Calculated properties

the gas-phase dissociative ionization e⁻ + Ru(NMe2) → Ru + NMe2⁺ + 2 e⁻
functional: B2GP-PLYP-D3(BJ)//ωB97X-D3(BJ)
remark: not checked against measurements; an atom's spin-orbit lowering may be too small; a ground state's spin is unsure; the ion is taken intact, though it has a lower isomer
thermochemical threshold energy at 0 K: 11.10 eV

α-cristobalite SiO2(101) with 4.9 Q³ silanols/nm², Cl atom (bonded to Al; one of 5 alike) of intact adsorbed Al2Cl6, surface coverage 0.61 nm⁻²
functional: r2SCAN ΔSCF on r2SCAN+rVV10 geometries
remark: its lab check passed, but had no case like this; partly dissociated, with a bond stretched by over 18%; at best metastable, as a reacted form is lower
core-level Cl 2p3/2 binding energy (from the vacuum level of the adsorbate-free surface, calibrated to one measured line): 205.22 eV

intermediate of the gas-phase ligand exchange Ir(acac)(CO)2 + Al(CH3)2Cl → IrCl(CO)2 + Al(acac)(CH3)2, singlet, with both the old and the new bonds; acac: acetylacetonate
functional: ωB97X-D3(BJ)
Ir-O distance (bond that the reaction breaks): 2.05 Å
Ir-O Mayer bond order (bond that the reaction breaks): 0.36
Al-Cl distance (bond that the reaction breaks): 2.35 Å
Al-Cl Mayer bond order (bond that the reaction breaks): 0.57
Ir-Cl distance (bond that the reaction forms): 2.38 Å
Ir-Cl Mayer bond order (bond that the reaction forms): 0.50

bare (101) surface of anatase TiO2, O atom (bonded to H and C, and to Ti of the surface) of intact adsorbed MeOH, surface coverage 0.86 nm⁻²
functional: PBEsol ΔSCF on r2SCAN+rVV10 geometries
remark: not checked against measurements
core-level O 1s binding-energy shift (relative to O bonded to H and C in gaseous MeOH): 0.01 eV

elementary step SiH3CH3* + * → SiH2CH3* + H* on NiSi2(111) with Si termination
functional: RPBE//rev-vdW-DF2
remark: the reactant is unbound in this method, so this means little
activation barrier from the adsorbed reactant: 0.88 eV

gas-phase reaction CH2F2 → CHF + HF
functional: PBE0-D3(BJ)
magnitude of the transition state's imaginary frequency: 785 cm-1
C-H distance in the transition state (breaking bond): 1.315 Å
C-F distance in the transition state (breaking bond): 2.087 Å
F-H distance in the transition state (forming bond): 1.104 Å

the reaction CH3N(CH3)NH* → N(CH3)2* + NH* on N/Ti-terminated TiN(100)
functional: rev-vdW-DF2
N-N distance in the transition state (breaking bond): 1.99 Å
magnitude of the transition state's imaginary frequency (rigid slab): 528 cm-1
net Bader charge on the adsorbate in the transition state: -0.83 e
zero-point correction to the forward barrier: -0.11 eV

N-doped 180° (110) domain wall (N on the O site) in the polar orthorhombic Pca2_1 phase of Hf0.5Zr0.5O2, with the tetragonal pattern reversed and the polar layers in register, cations ordered in planes that alternate along c, charge -1, defect at (0.25, 0.25, 0.25) of the non-polar parent's cell, 4-fold O site, one defect per 74 Å² of wall
functional: PBEsol on r2SCAN+rVV10 geometries
remark: not checked against measurements; uncorrected for its images' field, which can attract the wall
binding energy to the wall (positive if they attract): -0.008 eV
size of its energy difference between the two domains: 0.024 eV

(2×1)-reconstructed Si(100) with each dimer capped by one NH2 and one H (NH2 groups all on the same side of the row), reaction NH2* + BuSH → SBu* + NH3 (BuSH = butanethiol), simulation cell cross-section 1.18 nm²
functional: ωB97M-V//r2SCAN+rVV10
remark: r2SCAN+rVV10 missed its lab check on barriers
activation barrier (from the adsorbed state): 0.60 eV
transition-state energy (relative to the separated reactants): 0.03 eV

gas-phase electron-impact dissociative ionization InCl3(AsH3) + e⁻ → Cl⁺ + InCl2(AsH3) + 2e⁻
functional: PBE0-D3(BJ)//ωB97X-D3(BJ)
remark: not checked against measurements
thermochemical threshold energy at 0 K: 16.80 eV

otherwise clean Al0.25Ga0.75N(10-10) surface, reaction H* + H* → H2(g) (recombinative desorption) at two bonded surface atoms (Ga-H and N-H), periodic surface cell, 1.29 nm²
functional: ωB97M-V//r2SCAN+rVV10
remark: r2SCAN+rVV10 missed its lab check on barriers; one random arrangement of the alloy
activation barrier: 2.69 eV
reverse barrier (from the adsorbed products): 0.83 eV

ZnGaInO4 [P2/m], zinc-site magnesium complexed with interstitial hydrogen (Mg_Zn–H_i), Ga and Zn ordered in rows, charge +1, atom: Mg with 5 O at 1.94 to 2.16 Å, part of the defect
functional: r2SCAN ΔSCF
remark: such values missed their lab check, which had only other elements; the frozen core may make Mg's shifts 10 to 20% too large
core-level Mg 2p binding-energy shift (relative to Mg on Zn's site at charge 0): 0.65 eV
initial-state part of the Mg 2p shift (relative to Mg on Zn's site at charge 0): 0.64 eV
final-state (screening) part of the Mg 2p shift (relative to Mg on Zn's site at charge 0): 0.01 eV

the gas-phase ligand exchange CrO2Cl2 + Al(CH3)3 → CrO2(CH3)Cl + Al(CH3)2Cl
functional: transition-state theory with Eckart tunneling on ωB97M-V//ωB97X-D3(BJ)
remark: not checked against measurements
log10 of the rate constant in cm³ molecule⁻¹ s⁻¹ (100 °C, high-pressure limit): -17.4
log10 of the rate constant in cm³ molecule⁻¹ s⁻¹ (200 °C, high-pressure limit): -17.0
log10 of the rate constant in cm³ molecule⁻¹ s⁻¹ (300 °C, high-pressure limit): -16.7
log10 of the rate constant in cm³ molecule⁻¹ s⁻¹ (400 °C, high-pressure limit): -16.4

gas-phase electron-impact dissociative ionization FeS2 + e⁻ → S⁺ + FeS + 2e⁻
functional: CCSD(T)//ωB97X-D3(BJ)
remark: not checked against measurements; a ground state's spin is unsure
thermochemical threshold energy at 0 K: 13.01 eV

an interstitial O2 molecule in amorphous In-Zn oxide (In:Zn = 1:1), at a site beside a void where it rests at charge 0 as a triplet O2 molecule, with O bonded to Zn at 2.39 Å, and O bonded to Zn at 2.46 Å
functional: r2SCAN
remark: a learned potential made the glass; not checked against measurements, and a related check on crystals missed; one site in one model; includes a lasting rearrangement of the glass
effective correlation energy U: 0.11 eV

near-interface Si dangling bond with three C back-bonds at SiO2 on both polar faces of 4H-SiC, in model 3, 0.6 Å into the 4H-SiC from interface 1, the Si face, (0001), of 4H-SiC against SiO2, total charge 0, reaction: Si• + H2 → Si-H + H
functional: r2SCAN+rVV10
remark: one path at one site in one model; the released atom ends up bonded, not free; the same calculation in HSE06 missed its lab check
energy of the transition state relative to the neutral dangling bond alone and H2 in the gas: 0.48 eV
energy of the final state relative to the neutral dangling bond alone and H2 in the gas: -1.65 eV
reaction energy from separated reactants to separated products: 0.74 eV